Simulation summary

- Al(CH3)2ClF adsorbed on Al-terminated γ-TiAl(110): rev-vdW-DF2 q_ads (Bader) -0.99 e, Δφ on adsorption at 1.37 nm² per adsorbate 0.26 eV, highest harmonic vibrational frequency of the adsorbate 3005 cm^-1
- Ta(CH3O)2 adsorbed on N-terminated ε-TaN(10-11): rev-vdW-DF2 q_ads (Bader) 0.56 e, Δφ on adsorption at 1.12 nm² per adsorbate -0.89 eV, highest harmonic vibrational frequency of the adsorbate 3020 cm^-1
- AlMe2Cl adsorbed on Si(111), with one OH on each top Si atom, associative (non-dissociative) adsorption at 0.87 nm⁻²: r²SCAN+rVV10 (remark: an idealized termination; some Bader basins are ill defined) adsorbate net charge from Bader analysis 0.08 e
- MoF6 adsorbed on TiN(111), with a full layer of O in the places of the next N, coverage 1.08 per nm², intact: r²SCAN+rVV10 (remark: an idealized termination; a bond of the surface opens) adsorbate net charge from Bader analysis -1.03 e, work function change upon adsorption 0.38 eV
- CH2CHC adsorbed on the Ni/Si-terminated NiSi(111) surface: rev-vdW-DF2 q_ads (Bader) -2.56 e, Δφ on adsorption at 1.16 nm² per adsorbate -0.29 eV, highest harmonic vibrational frequency of the adsorbate 2966 cm^-1
- flake-C13 adsorbed on Mo(321), flake-C13: three fused rings of six bare carbon atoms, around one that they share: rev-vdW-DF2 q_ads (Bader) -4.16 e, Δφ on adsorption at 1.67 nm² per adsorbate 0.24 eV, highest harmonic vibrational frequency of the adsorbate 1338 cm^-1
- CH3CH2CH2CH* on Rh(111): rev-vdW-DF2 (remark: some starts fell apart, so it may be short-lived) q_ads (Bader) -0.18 e, Δφ on adsorption at 1.01 nm² per adsorbate -0.62 eV, highest harmonic vibrational frequency of the adsorbate 3008 cm^-1
- adsorbed Si(CH3)2(N(C(CH3)(NCH3))(CH3)) on the Cu(111) surface: rev-vdW-DF2 q_ads (Bader) -0.02 e, Δφ on adsorption at 0.9 nm² per adsorbate -1.51 eV, highest harmonic vibrational frequency of the adsorbate 3079 cm^-1
- HNEtMe adsorbed on Ir(111), with a quarter layer of O in fcc hollows (2×2), coverage 0.98 per nm², intact: r²SCAN+rVV10 adsorbate net charge from Bader analysis 0.26 e, work function change upon adsorption -1.29 eV
- AlCl3 adsorbed on amorphous HfO2 with 6.7 F per nm², coverage 0.84 per nm², intact: r²SCAN+rVV10 (remark: one small patch, and a learned potential made the glass; the surface is metastable, as it has a lower form) adsorbate net charge from Bader analysis 0.13 e, adsorption-induced change in vacuum level, ΔE_vac 0.06 eV
- tBuNH2 adsorbed on bare Ru(0001), associative (non-dissociative) adsorption at 0.99 nm⁻²: r²SCAN+rVV10 adsorbate net charge from Bader analysis 0.11 e, work function change upon adsorption -1.37 eV
- SiH3SiH adsorbed on the Si-terminated (112) surface of tetragonal MoSi2: rev-vdW-DF2 q_ads (Bader) 0.15 e, Δφ on adsorption at 1.24 nm² per adsorbate 0.00 eV, highest harmonic vibrational frequency of the adsorbate 2151 cm^-1
- MeOH adsorbed on Ge(100)-(2×1), with one OH and one H on each dimer, and every OH on the same side of the row, associative (non-dissociative) adsorption at 0.78 nm⁻²: r²SCAN+rVV10 adsorbate net charge from Bader analysis 0.00 e, adsorption-induced change in vacuum level, ΔE_vac 0.15 eV
- MoO2Cl2 bound to hydroxylated monoclinic ZrO2(-111), areal density of bridging OH 4.5/nm², associative (non-dissociative) adsorption at 0.75 nm⁻²: r²SCAN+rVV10 (remark: a bond of the surface opens) adsorbate net charge from Bader analysis -0.31 e, adsorption-induced change in vacuum level, ΔE_vac 0.67 eV
- atomic H adsorbed on Co/Si-terminated CoSi(100) precovered with 16.2 Si per nm², 1.17 nm² cell: rev-vdW-DF2 (remark: the surface itself rearranges; the layer rearranges into a lower form than its reference; the layer is metastable) q_ads (Bader) -0.62 e, adsorption-induced work function change -0.04 eV, highest harmonic vibrational frequency of the adsorbate 2074 cm^-1
- HfCp2Cl2 adsorbed on amorphous SiO2 with 4.1 Si-CH3 per nm², associative (non-dissociative) adsorption at 0.69 nm⁻²: r²SCAN+rVV10 (remark: one small patch, and a learned potential made the glass) adsorbate net charge from Bader analysis 0.00 e, adsorption-induced change in vacuum level, ΔE_vac 0.59 eV
- SiBr2I adsorbed on the Si-terminated NbSi2(10-12) surface: rev-vdW-DF2 q_ads (Bader) -0.46 e, Δφ on adsorption at 1.53 nm² per adsorbate 0.15 eV, highest harmonic vibrational frequency of the adsorbate 392 cm^-1
- Mo((CH3)3CN)2N adsorbed on Mo/N-terminated β-Mo2N(001): rev-vdW-DF2 (remark: the program warned about an electronic state) q_ads (Bader) -1.32 e, Δφ on adsorption at 1.62 nm² per adsorbate -0.68 eV, highest harmonic vibrational frequency of the adsorbate 3008 cm^-1
- cyclo[CH(SiI2)CHCHCHCH] adsorbed on Si-terminated TiSi(210) (axes b < c < a): rev-vdW-DF2 (remark: some starts fell apart, so it may be short-lived) q_ads (Bader) -1.57 e, Δφ on adsorption at 0.97 nm² per adsorbate -0.11 eV, highest harmonic vibrational frequency of the adsorbate 3115 cm^-1
- Al(Me-amd)(C2H5) surface species on Al/Rh-terminated RhAl(110), Me-amd: N,N'-dimethylacetamidinate: rev-vdW-DF2 q_ads (Bader) 0.46 e, Δφ on adsorption at 1.01 nm² per adsorbate -1.24 eV, highest harmonic vibrational frequency of the adsorbate 3037 cm^-1
- Pt(PF3)4-adsorbed hydroxylated α-Al2O3 (0001) surface, 15.3 bridging OH groups/nm², associative (non-dissociative) adsorption at 0.73 nm⁻²: r²SCAN+rVV10 adsorbate net charge from Bader analysis -0.04 e, adsorption-induced change in vacuum level, ΔE_vac 0.25 eV
- Zr(NMe2)4 adsorbed on bare W(110), coverage 0.88 per nm², intact: r²SCAN+rVV10 (remark: at best metastable, as a reacted form is lower in r2SCAN+rVV10) adsorbate net charge from Bader analysis -0.42 e, work function change upon adsorption -1.85 eV
- Al(MeCp)I adsorbed on Al/Sc-terminated Al3Sc(111): rev-vdW-DF2 (remark: an adsorbate has partly split) q_ads (Bader) -0.59 e, Δφ on adsorption at 1.16 nm² per adsorbate -0.61 eV, highest harmonic vibrational frequency of the adsorbate 3149 cm^-1
- NHN* on Pt(111): rev-vdW-DF2 q_ads (Bader) -0.15 e, Δφ on adsorption at 1.29 nm² per adsorbate -0.53 eV, highest harmonic vibrational frequency of the adsorbate 3255 cm^-1